HSE06 on r2SCAN geometries gives a Zn atom (bonded to 4 O; 3.90 Å from the defect) at an O vacancy (charge 0; the missing O was bonded to 1 In and 2 Zn; nearest metals Zn at 1.6 Å, Zn at 1.6 Å, In at 1.9 Å, Zn at 3.3 Å and Zn at 3.4 Å) in amorphous In-Zn-O with In:Zn = 1:2 (remark: such values missed their lab check; a learned potential made the glass) a ⁶⁷Zn quadrupole coupling constant (C_Q) of -7.0 MHz.
r2SCAN meta-GGA predicts that a Zn atom (bonded to 4 O; 2.84 Å from the defect) at an O vacancy holding one H (charge +1; as H on metal; the missing O was bonded to 1 Ga and 2 Zn; nearest metals Zn at 1.7 Å, Zn at 1.9 Å, Ga at 2.4 Å, Zn at 2.8 Å and Zn at 2.8 Å) in amorphous Ga-Zn-O with Ga:Zn = 1:5 (remark: such values missed their lab check; a learned potential made the glass) has a ⁶⁷Zn quadrupole coupling constant (C_Q) of 20.5 MHz and an EFG asymmetry parameter η of 0.26.
LAK on r2SCAN geometries predicts that a Zn atom (bonded to 4 O; 2.40 Å from the defect) at interstitial H (charge -1; as a hydroxyl; nearest metals Zn at 2.4 Å, Zn at 2.5 Å, Ga at 2.6 Å, Zn at 2.7 Å and Ga at 3.2 Å) in amorphous Ga-Zn-O with Ga:Zn = 1:2 (remark: such values missed their lab check; a learned potential made the glass; the structure isn't a minimum in HSE06; metals trap two of the electrons, and in HSE06 such forms are almost never as stable as charge +1; includes a lasting rearrangement of the glass) has a ⁶⁷Zn quadrupole coupling constant (C_Q) of 23.4 MHz.
HSE06 on r2SCAN geometries predicts that a Zn atom (bonded to 3 O and 1 H; to 4 O without the defect; 1.76 Å from the defect) at an O vacancy holding two H (charge +2; as one H on metal and a hydroxyl; the missing O was bonded to 2 In and 2 Zn; nearest metals Zn at 1.9 Å, Zn at 1.9 Å, In at 2.6 Å, In at 2.9 Å and Zn at 3.3 Å) in amorphous In-Zn oxide (In:Zn = 1:5) (remark: such values missed their lab check; a learned potential made the glass) has a ⁶⁷Zn quadrupole coupling constant (C_Q) of 22.3 MHz.
LAK on r2SCAN geometries predicts that a Zn atom (bonded to 4 O and 1 H; to 4 O without the defect; 1.89 Å from the defect) at an O vacancy holding two H (charge 0; as two H on metals; the missing O was bonded to 4 Zn; nearest metals Zn at 1.7 Å, Zn at 2.0 Å, Zn at 2.5 Å, Zn at 3.1 Å and Zn at 3.4 Å) in amorphous In-Zn-O with In:Zn = 1:3 (remark: such values missed their lab check; a learned potential made the glass; includes a lasting rearrangement of the glass) has a ⁶⁷Zn quadrupole coupling constant (C_Q) of 9.3 MHz.
HSE06 on r2SCAN geometries predicts that a Zn atom (bonded to 4 O; 2.71 Å from the defect) at an O vacancy holding one H (charge +1; as H on metal; the missing O was bonded to 1 Ga and 3 Zn; nearest metals Zn at 1.7 Å, Zn at 2.1 Å, Ga at 2.7 Å, Zn at 2.7 Å and Ga at 3.5 Å) in amorphous indium gallium zinc oxide with an atomic ratio of In:Ga:Zn = 1:3:6 (remark: such values missed their lab check; a learned potential made the glass; the sign means little, as η is near 1) has a ⁶⁷Zn quadrupole coupling constant (C_Q) of -32.2 MHz.
HSE06 on r2SCAN geometries predicts that a Zn atom (bonded to 4 O; 4.00 Å from the defect) at an O vacancy (charge 0; the missing O was bonded to 2 Ga and 1 Zn; nearest metals Ga at 1.5 Å, Ga at 1.6 Å, Zn at 2.3 Å, Zn at 3.3 Å and Ga at 3.6 Å) in amorphous Ga-Zn-O with Ga:Zn = 1:1 (remark: such values missed their lab check; a learned potential made the glass) has a ⁶⁷Zn quadrupole coupling constant (C_Q) of -23.0 MHz.